Calculated properties

4H-SiC (P6_3mc), complex of a P-on-Si substitution and antisite C on the Si sublattice, 4H polytype, charge 0, spin 1/2, on the quasi-cubic site of Si and the quasi-cubic site of Si, about C1 symmetry, nucleus: Si with 4 C at 1.88 to 1.89 Å, 2.67 Å from the atom with the most spin
functional: r²SCAN on HSE06 geometries
remark: this charge is never the stable one; the isotropic part lacks core polarization
²⁹Si isotropic hf coupling (Axx + Ayy + Azz)/3: -68.9 MHz
anisotropic ²⁹Si hyperfine constant b (A∥ = a + 2b): -3.47 MHz